{"compound": "orthorhombic LaAu3Al2", "space_group": "Cmmm", "method": "r2SCAN", "interband ε2 (3 eV)": 9.7, "interband ε2 (5 eV)": 8.0}